Computed values

Within optB88-vdW//rev-vdW-DF2, the reaction MoO2Cl2(g) + 3/2 HCHO(g) → Mo(s) + 3/2 CO2(g) + 2 HCl(g) + 1/2 H2O(g) (remark: this method missed its lab check, putting depositions too far uphill) is found to have an electronic reaction energy of 0.25 eV, a reaction free energy with each gas at 1 bar (200 °C) of -0.56 eV, a reaction free energy with each gas at 1 bar (300 °C) of -0.72 eV and a reaction free energy with each gas at 1 bar (400 °C) of -0.88 eV.
Within RPBE//rev-vdW-DF2, the reaction Ru(acac)2(CO)2(g) + 2 BH3(g) → Ru(s) + 2 BH2OC(CH3)(CHC(CH3)(O))(g) + 1/4 Hacac(g) + 3/4 CO2(g) (Hacac: acetylacetone (enol), acac: acetylacetonate) (remark: this method missed its lab check, putting depositions too far uphill) is found to have an electronic reaction energy of -4.13 eV, a reaction free energy with each gas at 1 bar (200 °C) of -3.80 eV, a reaction free energy with each gas at 1 bar (300 °C) of -3.78 eV and a reaction free energy with each gas at 1 bar (400 °C) of -3.75 eV.